Calculated properties

## CH3NH on Si-terminated h-MoSi2(10-11)
rev-vdW-DF2 results
remark: this method missed its lab check
formation energy (against CH4(g), NH3(g) and H2(g)): -0.35 eV

## Ti(N(CH3)2)2(NH)Cl2 adsorbed on N/Ti-terminated TiN(100)
optB88-vdW//rev-vdW-DF2 results
remark: the same calculation in rev-vdW-DF2 missed its lab check
formation energy (against Ti(s), CH4(g), NH3(g), HCl(g) and H2(g)): -4.38 eV

## SiH3SiH on the Sc/Si-terminated ScSi(010) surface (c < a < b setting)
rev-vdW-DF2 results
remark: this method missed its lab check
formation energy (against SiH4(g) and H2(g)): -1.46 eV

## oxygen interstitial defect in amorphous In-Ga-Zn oxide of metal composition In:Ga:Zn = 1:3:6, at a site where it rests at charge 0 as a peroxide ion, with O bonded to Ga at 1.92 Å, Zn at 2.23 Å, and O bonded to Ga at 1.92 Å, Ga at 1.94 Å, Fermi level at the conduction band minimum, against ½O2
HISS results
remark: a learned potential made the glass; not checked against measurements, and a related check on crystals missed; a single hole may be bound too weakly; one site in one model; a lower form of another sort isn't counted
formation energy (charge -1): 0.07 eV

## adsorbed SiI2OC(CH3)(CHC(CH3)(O)) on NiSi2(111) with Si termination
r2SCAN+rVV10//rev-vdW-DF2 results
remark: the same calculation in rev-vdW-DF2 missed its lab check
formation energy (against CH4(g), H2O(g), SiH4(g), HI(g) and H2(g)): 1.57 eV

## Nb(CH3)2Cl adsorbed on Si-terminated NbSi2(10-12)
rev-vdW-DF2 results
remark: this method missed its lab check; the surface itself rearranges
formation energy (against Nb(s), CH4(g), HCl(g) and H2(g)): -0.82 eV

## Mo(cyclo[CCHCHCHCHCH])(C6H6) adsorbed on Mo(110) precovered with 11.4 O per nm², 1.75 nm² cell
optB88-vdW//rev-vdW-DF2 results
remark: the same calculation in rev-vdW-DF2 missed its lab check on clean surfaces; the layer rearranges into a higher form than its reference, and a lower one may exist; the layer has a lower arrangement that the search missed
formation energy (against Mo(s), CH4(g) and H2(g)): 11.32 eV

## Rh(CH2CHCH2)(CH2CHCH)* on Al/Rh-terminated RhAl(110)
r2SCAN+rVV10//rev-vdW-DF2 results
remark: the same calculation in rev-vdW-DF2 missed its lab check
formation energy (against Rh(s), CH4(g) and H2(g)): 5.50 eV

## atomic Si adsorbed on Co/Si-terminated CoSi(100) precovered with 14.1 Si per nm², 1.56 nm² cell
rev-vdW-DF2 results
remark: this method missed its lab check on clean surfaces; an adsorbed state may be short-lived
formation energy (against SiH4(g) and H2(g)): 0.00 eV

## NiO(EtCp) adsorbed on Ni(111)
rev-vdW-DF2 results
remark: this method missed its lab check
formation energy (against Ni(s), CH4(g), H2O(g) and H2(g)): 6.25 eV

## a-InGaZnO (In:Ga:Zn = 2:2:1) with one O atom replaced by N, at an O site originally bonded to Zn at 1.91 Å, In at 2.14 Å, In at 2.18 Å, In at 2.25 Å, Fermi level at the conduction band minimum, against ½N2 and ½O2
HSE06 results
remark: a learned potential made the glass; not checked against measurements, and a related check on crystals missed; a single hole may be bound too weakly; one site in one model
formation energy (charge 0): 4.95 eV

## fluorine interstitial defect in amorphous In-Ga-Zn oxide of metal composition In:Ga:Zn = 5:1:3, mean over sites, Fermi level at the conduction band minimum, against ½F2
r2SCAN results
remark: a learned potential made the glass; not checked against measurements
formation energy (charge -1): -2.90 eV

## one added water molecule (whole or as two hydroxyls) in amorphous In-Zn oxide (In:Zn = 1:1), at a site beside a void where it rests at charge 0 as two hydroxyls, with O bonded to Zn at 1.99 Å, Zn at 2.10 Å, In at 2.30 Å, and O bonded to In at 2.15 Å, In at 2.23 Å, Fermi level at the conduction band minimum, against water vapour
HSE06 (relaxed in HSE06) results
remark: a learned potential made the glass; not checked against measurements, and a related check on crystals missed; without dispersion; one site in one model
formation energy (charge 0): -1.04 eV

## a-InGaZnO (In:Ga:Zn = 2:3:1) with one O atom replaced by N, at an O site originally bonded to Ga at 1.95 Å, Ga at 2.12 Å, In at 2.13 Å, In at 2.30 Å, Fermi level at the conduction band minimum, against ½N2 and ½O2
HSE06 results
remark: a learned potential made the glass; not checked against measurements, and a related check on crystals missed; a single hole may be bound too weakly; one site in one model
formation energy (charge 0): 4.79 eV

## COH adsorbed on Ni/Si-terminated NiSi(111)
r2SCAN+rVV10//rev-vdW-DF2 results
remark: the same calculation in rev-vdW-DF2 missed its lab check
formation energy (against CH4(g), H2O(g) and H2(g)): 2.16 eV

## CH2 adsorbed on Ir(111) with an C precoverage of 3.9 nm⁻², 1.03 nm² cell
RPBE//rev-vdW-DF2 results
remark: the same calculation in rev-vdW-DF2 missed its lab check on clean surfaces; an adsorbed state may be short-lived; the search may have missed a lower arrangement of the layer
formation energy (against CH4(g) and H2(g)): 1.41 eV
change in adsorption energy from the clean surface (positive if weaker): 0.29 eV